DFT results

Ge2SSe (P4/mmm) by PBE → formation energy -0.2 eV/atom
Cs2Rb2Cl3Br (P4mm) by PBE+D4 → electron effective mass 0.35 m_e
L10 PtZn by PET-OMat-S (machine-learned potential) → formation energy -0.6 eV/atom
Al6MoO12 (R-3) by PBEsol → volume 9 Å³/atom
sidorenkite (Na3MnCPO7), uniaxial strain ε = +1% along [001] by PBEsol → magnetic moment 0.4 μB/atom
HfTi2MoO8 (Imm2) by r2SCAN → magnetic moment 0.2 μB/atom
Ge2HfTiO6 (Fm-3m) by MACE-MPA-0 (machine-learned potential) → volume 13 Å³/atom
Co3BN3 (P4/mmm) by SevenNet-0 (machine-learned potential) (remark: not the ground state) → lowest optical phonon at the zone centre (negative if imaginary) -284.3 cm⁻¹
Pb2RuSnO6 (P4/mmm) by LDA → density of states within about 0.2 eV of the Fermi level 0.417 states/eV per atom, spin polarisation near the Fermi level 10.85 %, largest spin moment on one atom 0.697 μB
Ca2ZrPbO6 (P4/mmm) by SevenNet-l3i5 (machine-learned potential) → volume 15 Å³/atom
PbCaO2 (Pmma) by r2SCAN (remark: doubtful: it includes the strain energy of another functional's geometry) → formation energy -2.1 eV/atom
rutile titanium dioxide, at 6 GPa by PBE0 → calculated smallest direct gap 4.113 eV [measured: TiO2 (rutile, P42/mnm) at ambient pressure: smallest direct gap 3.2 eV]
Mg10TlIn (C2) by LDA (remark: doubtful: it includes the strain energy of another functional's geometry) → formation energy -0.1 eV/atom
HfZrS2Se2, sheet by GLLB-SC → calculated band gap 1.6 eV
ZrSn3S8 (R-3m), uniaxial strain ε = -3% along [0001] by PBE → electron effective mass 0.30 m_e
Co3Cu2 (C2/m), -0.8% biaxial strain parallel to (100) by PBE → density of states within about 0.2 eV of the Fermi level 1.014 states/eV per atom, spin polarisation near the Fermi level -68.52 %, largest spin moment on one atom 1.592 μB
HfVO4 (Pmn21) by PBEsol → magnetic moment 0.2 μB/atom
PbSiAs2 (R3m) by PET-MAD-S 1.6+D3(BJ) (machine-learned potential) → lowest optical phonon at the zone centre (negative if imaginary) 47.36 cm⁻¹
half-Heusler TiCoSb (F-43m) by LAK → calculated smallest direct gap 1.933 eV
MgZnF4 (Cmmm), applied [010]–[001] shear of +1.5% by HSE06@PBE → calculated band gap 7.3 eV
W2TeO9 (Cmmm), applied [001]–[010] shear of +3% by PBE (remark: doubtful) → electron effective mass 0.26 m_e
Sn2Ge5Si (P3m1) by r2SCAN → volume 25 Å³/atom
PbSi4C7 (P-6), at 3 GPa by LDA → volume 12 Å³/atom
GePb6C (Pm) by LDA → lowest optical phonon at the zone centre (negative if imaginary) 18.03 cm⁻¹